First-principles data

- NaScSn2O6 (space group I-42m): PBE calculated energy band gap 1.56 eV